Q: What does rev-vdW-DF2 give for the band of the C-C stretch of CH3 bonded to C (mixed with the N-C stretch of CH3 bonded to N; the higher in wavenumber of 2 such; one mode per cell) at the reacting site before the step (O)2Hf(NEtMe)2* + H2O → (O)2Hf(NEtMe)(OH)* + HNEtMe (earlier: Hf(NEtMe)4 binds at O-H and loses NEtMe as HNEtMe, then the grafted group loses NEtMe as HNEtMe to another O-H) on a-SiO₂ (4.1 OH/nm²) (cell area 1.5 nm²) (remark: not checked against measurements; one small patch, and a learned potential made the glass)?
A: The infrared intensity (per cell, field normal to the surface) is 250 km/mol.